Simulation summary

Formula	Symmetry	Method	Largest lasting magnetic moment of any d shell in the paramagnetic regime [μ_B]	Largest instantaneous d-electron local moment [μ_B]	Mass enhancement factor
dichromium carbide (Cr2C)	I4/mcm	PBEsol+DMFT	0.205	1.890	1.247